formula, space group, system, method, remark, result, experimental value
ordered Sc0.5Ga0.5N, P2/m, (100) in-plane biaxial strain of +1.2%, DFT (r2SCAN), -, calculated min. direct gap 1.617 eV, -
Cd2Zn4S2TeSe3, C2, -, SevenNet-l3i5+D3(BJ) (machine-learned potential), -, bulk modulus B 59 GPa, -
francium potassium bromide (FrK4Br5), Immm, "+3.6% strain along the [010] axis, no transverse cell relaxation", HLE16, -, calculated bandgap energy 6.20 eV, -
CrB-type YSi, Cmcm, (100) in-plane biaxial strain of -1.5%, TPSS, -, DOS within ~0.2 eV of E_F 0.506 states/eV per atom; mean Fermi speed 4.522 10⁵ m/s, -
NaCl2, I4/mmm, -, hybrid DFT (HSE06), -, calculated bandgap energy 4.24 eV, -
RbCa3ZnPAs2, Pmm2, -, DFT (PBEsol), without LO-TO splitting, highest-frequency Γ mode without LO–TO splitting 279 cm⁻¹, -
intermetallic ZrTa, P4/nmm, -, DFT (r2SCAN), -, electrical resistivity at 300 K 40.9 μΩ·cm, -
Mn2CoRu3Sn2, Fmmm, -, AM05, -, magnetic moment per atom 0.91 Bohr magnetons per atom, -
zincblende BeTe, -, "+1.5% strain along the [001] axis, no transverse cell relaxation", N12-SX, -, calculated min. direct gap 4.405 eV, unstrained BeTe (F-43m): smallest direct gap 4.1 eV (298 K)
intermetallic Gd3Pd2Rh4In3, Imm2, -, DFT (r2SCAN), doubtful: the cell and its end members may not have kept one structure, alloy formation enthalpy from the Fm-3m parent compounds GdPd2In and GdRh2In 27.42 meV/atom, -
Sn5Ge2Si3, R3m, -, DFT (PBEsol), -, ΔE_f 0.16 eV/atom, -
MgAg2SiSe4, I-42m, uniaxial strain ∥ [001]: +1.5%, DFT (r2SCAN), -, calculated bandgap energy 1.21 eV, -
NaLa2TaS3O3, Pc, -, MACE-MPA-0+D3(BJ) (machine-learned potential), -, bulk modulus B 67 GPa, -
zirconium molybdenum sulfide (ZrMoS4), Pmmn, uniaxial strain ∥ [100]: +2.4%, GFN1-xTB (tight binding), doubtful: it relaxed to a cell whose proportions differ from the given one's by over 8%; without LO-TO splitting, highest-frequency Γ mode without LO–TO splitting 335 cm⁻¹, -
Ag2SnGeCl6, R3, -, DFT (r2SCAN), -, mass per unit volume 3.545 g/cm^3; ⟨d_NN⟩ 2.519 angstrom; a 7.195 angstrom; c 19.43 angstrom; average nearest-neighbor distance at the 6-coordinate Sn site 2.990 angstrom, -
Ca2SbI, R-3m, -, DFT (PBEsol), -, ΔE_f -1.35 eV/atom, -